In<sub>5</sub>N<sub>4</sub>P (R3m, rhombohedral) / GFN1-xTB (tight binding) / volume per atom: 19.1 Å^3/atom
AcHgO<sub>6</sub>I (P312, trigonal) / DFT-PBEsol / volume per atom: 15.5 Å^3/atom